Compound  Case  Method  WBI of the Bi–N bond to ammonia  Smallest Wiberg bond order among the Bi–OH2 bonds  max Wiberg BO for Bi–aqua bonds
aqueous-phase [Bi(NH₃)(H₂O)₇]3+  singlet complex with a dodecahedral structure  ωB97M-V/SMD//B3LYP-D4 with no outer waters  0.43  0.16  0.24